Task: estimate the GGA-PBE result for PZT 50/50 [Amm2, No. 38] (remark: doubtful).
Answer: average electron effective mass 0.34 m_e

Q: What does WC give for a 2D sheet of SnPtSeS3 (remark: doubtful: it includes the strain energy of another functional's geometry)?
A: The enthalpy of formation is -0.45 eV atom⁻¹.

Task: estimate the GGA-PBEsol result for the (100) surface of ZrO2 [P42/nmc] (10.7 Å film).
Answer: electron affinity (EA) 2.31 eV
Measurements on ZrO2 (phase not stated) find an electron affinity of 2.4 eV.

Task: estimate the DFT-LDA result for a (100)-oriented surface of Ti2SiGe3 [C2, No. 5] (8.7-Å-thick slab).
Answer: WF 4.37 eV

Q: What does DFT-LDA give for a neutral C_Si center (next to 4 Ge) in Ge5Si2C [P3m1, No. 156] (-0.5% biaxial strain in the (0001) plane of the ordered structure, 32-atom supercell)?
A: The N(E) within ~0.4 eV of E_F is 0.130 states/eV per atom.

Q: What does r2SCAN meta-GGA give for a neutral v_Sn center (6-fold site) in Sn4As3 [R-3m, No. 166] (28 atoms per supercell)?
A: The mean outward displacement of first-shell atoms from the defect site is 0.056 Å and the maximum displacement of a host atom from its unrelaxed position is 0.118 Å.

Task: estimate the GGA-PBE result for a (11-20)-oriented surface of RuWN2 [P3m1, No. 156] (8.5-Å-thick slab).
Answer: N(E) within ~0.2 eV of E_F 0.519 states/eV per atom

Task: estimate the GGA-PBEsol result for a Ru_Ir center in Zr2IrAuSn2 [R3m, No. 160] (1 in every 4 substituted) (remark: doubtful).
Answer: lattice parameter c 22.05 Å

Q: What does WC give for a (010)-oriented surface of Pt2AuAg [C2/m, No. 12] (5.6-Å-thick slab) (remark: doubtful: it includes the strain energy of another functional's geometry)?
A: The surface energy per unit area is 2.06 J m⁻².

Q: What does DFT-LDA give for CsTlTiF6 [P3m1] (remark: doubtful: it relaxed to a cell whose proportions differ from the given one's by over 8%)?
A: The directionally averaged hole effective mass (harmonic mean) is 2.260 m_e and the Tl2TiF6–Cs2TiF6 mixing energy (P-3m1 endmembers as reference) is 8.824 meV/atom.

Task: estimate the GGA-PBEsol result for a (11-20) film of CdZnTe2 (about 9 Å thick ({110} on the underlying cubic axes), with Se for the outermost Te).
Answer: ionization potential (IP) 5.39 eV

Q: What does GGA-PBEsol give for a neutral Ga vacancy in InGaMgO4 [R3m] (28-atom cell, from the pure elements)?
A: The E_form is 9.16 eV.

Q: What does r2SCAN meta-GGA give for In4GaAlN6 [Cm, No. 8]?
A: The directionally averaged hole effective mass (harmonic mean) is 0.324 m_e and the Ga5AlN6–In5AlN6 mixing energy (P31m endmembers as reference) is -2.246 meV/atom.

Task: estimate the r2SCAN+D4 result for a (100)-oriented surface of magnesium oxide [P42/mnm, No. 136] (13.9-Å-thick slab).
Answer: electron affinity (EA) 2.23 eV
In experiments on MgO (Fm-3m), the electron affinity is 1 eV.

Q: What does GGA-PBE give for KAlTe2 [I4/mcm, No. 140]?
A: The enthalpy of formation is -0.82 eV atom⁻¹.

Task: estimate the WC result for a (11-20)-oriented surface of GaInAsBi [R3m, No. 160] (8.9-Å-thick slab).
Answer: ionization potential (IP) 4.49 eV

Q: What does r2SCAN meta-GGA give for the (010) surface of ScTaO4 [P-1] (5.1 Å film)?
A: The surface energy per unit area is 2.05 J m⁻².

Q: What does GGA-PBEsol give for As substituting for S in Sr3Sc2Cu2O5S2 [I4/mmm] (1 in 4)?
A: The length of lattice vector a is 4.045 Å, the lattice parameter c is 25.93 Å, the doped-site bond distance d_avg, averaged over the 4 nearest neighbours is 2.426 Å and the change in cell volume per atom is 1.663 %.

Task: estimate the revPBE+D3 result for the (110) surface of antifluorite Na2S [Fm-3m] (9.3 Å film) (remark: doubtful: it includes the strain energy of another functional's geometry).
Answer: surface energy per unit area 0.60 J m⁻²

Q: What does SevenNet-l3i5 (machine-learned potential) give for PdPtGe2 [Pmn21, No. 31]?
A: The polycrystalline shear modulus in the Voigt-Reuss-Hill approximation is 24.76 GPa, the Young's modulus E in the Hill approximation is 69.53 GPa, the maximum zone-centre vibrational frequency of the computational cell is 210.5 1/cm, the PtGe–PdGe mixing energy (Pnma endmembers as reference) is -12.24 meV/atom, the ν_H is 0.404 and the polycrystalline longitudinal elastic wave velocity v_l is 3.734 km s⁻¹.

Q: What does GGA-PBE give for a (001)-oriented surface of SiGe [C2/m, No. 12] (H-capped slab of thickness 20.1 Å)?
A: The electron affinity (EA) is 3.84 eV.

Q: What does PET-MAD-S 1.6 (machine-learned potential) give for a neutral S vacancy in WHfS2Te2 [P-6m2] (24-atom cell, from the pure elements) (remark: doubtful: it includes the strain energy of another functional's geometry)?
A: The E_form is 3.10 eV.

Q: What does optB88-vdW give for an Y_Ta center (next to 3 S and 3 Se) in TaWS2Se2 [P3m1, No. 156] (1 in every 6 substituted)?
A: The N(E) within ~0.4 eV of E_F is 0.298 states/eV per atom.

Task: estimate the GGA-PBE result for a (10-10)-oriented surface of TiNbC2 [R-3m, No. 166] (4.5-Å-thick slab).
Answer: WF 4.16 eV

Q: What does GGA-PBE give for a (10-10)-oriented surface of MoRe [R-3m, No. 166] (4.0-Å-thick slab)?
A: The calculated band gap is 0.00 eV.
In the lab, bulk MoRe (phase not stated) shows a band gap of 0 eV (a metal, no gap).

Task: estimate the r2SCAN+SOC result for a Ge_Sb center (site 2 of 5) in In2Ga4PSb5 [Pm, No. 6] (1 in every 10 substituted).
Answer: N(E) within ~0.4 eV of E_F 0.138 states/eV per atom

Task: estimate the PBE+D3(BJ) result for a 2D sheet of tellurium monoiodide.
Answer: ionization potential (IP) 5.39 eV

Q: What does GGA-PBE give for a film with its surfaces parallel to the (0001) planes of tellurium (approximately 14 Å thick, with S on the outermost Te sites)?
A: The N(E) within ~0.2 eV of E_F is 0.307 states/eV per atom.

Q: What does GGA-PBEsol give for a (11-20)-oriented surface of SrMn2P2 [P-3m1, No. 164] (7.5-Å-thick slab)?
A: The N(E) within ~0.2 eV of E_F is 0.678 states/eV per atom, the spin polarization near the Fermi level is 3.02 % and the maximum spin magnetic moment on a single atom is 2.582 Bohr magnetons.

Q: What does GGA-PBEsol give for a S_Se center (site 2 of 4) in 4H-niobium diselenide (1 in every 24 substituted) (remark: doubtful)?
A: The N(E) within ~0.4 eV of E_F is 0.703 states/eV per atom.

Q: What does SevenNet-0 (machine-learned potential) give for a (110)-oriented surface of rock-salt yttrium nitride (8.7-Å-thick slab)?
A: The surface energy per unit area is 1.96 J m⁻².

Task: estimate the r2SCAN meta-GGA result for a (11-20)-oriented surface of Na2PtC2 [P-3m1, No. 164] (4.5-Å-thick slab).
Answer: average nearest-neighbour interatomic distance 1.874 Å, film thickness measured between the outermost atomic centers 2.403 Å and minimum atomic pair distance r_min 1.268 Å